DFT results

## ZrPtSe₂Te₂ in Cm, #8, nanosheet, 1L nanosheet
HSE06+D3(BJ) results
remark: doubtful
ionization energy: 5.3 eV

## CsKMgPb in P2₁/m, #11, Rb-on-Cs substitution, Rb doping level: 25%
HSE results
theoretical widest DOS gap near the Fermi level E_F: 0.243 eV
theoretical HOMO-LUMO gap: 0.243 eV

## K₂BaCd₂Te₄ in C2/m, #12, (010) surface plane, slab thickness = 4.6 Å
HISS results
theoretical minimum vertical band gap: 2.843 eV

## ScAuIn₅ in P4/mmm, #123
r2SCAN+SOC results
D(E) averaged from about 0.4 eV below to about 0.4 eV above E_F: 0.416 states/eV per atom

## Mg3Au2In in P4/mmm, (101) surface, 12.5 Å film
HSE results
remark: doubtful: it includes the strain energy of another functional's geometry
surface energy per unit area: 0.9 J m⁻²

## SrZn2 in P6/mmm, (10-11) surface, 14.2 Å film
MVS results
work function φ: 2.6 eV

## TiMo₄S₈Se₂, nanosheet
HSE results
theoretical widest DOS gap near the Fermi level E_F: 0.930 eV
theoretical HOMO-LUMO gap: 0.255 eV

## TaTi3Si4 in Cmc21
GGA-PBEsol results
heat of formation: -0.8 eV per atom

## RhAs in Pnma, (100) surface, 14.1 Å film
SevenNet-l3i5 (machine-learned potential) results
surface energy per unit area: 1.0 J m⁻²

## B19 MoRh, (100) surface plane, slab thickness = 11.0 Å
r²SCAN results
surface energy per unit area: 2.5 J m⁻²

## Mg2LaNbN4 in Pmn21, Pr substituting for La, 1 in 4
r²SCAN results
substitution energy E_sub: -0.3 eV

## ordered Mg₀.₂₅Cd₀.₇₅Te₀.₂₅Se₀.₇₅ in P1, #1
GGA-PBEsol results
atomic volume: 29 A^3/atom